DFT results

## bare Cu(100), surface Cu atom (bonded to 8 Cu, and to C of the adsorbate; 0.1 Å above the adsorbate-free surface's top heavy atom) beside intact adsorbed hexafluoroacetylacetone (enol), coverage 0.99 per nm²
PBEsol ΔSCF on r2SCAN+rVV10 geometries results
remark: its lab check passed, but had no case like this
Cu 2p3/2 core-level binding energy (CLBE, Fermi-level reference, aligned to one measured peak): 932.78 eV
Cu 2p3/2 chemical shift referenced to the substrate's own Cu 2p3/2 line: -0.03 eV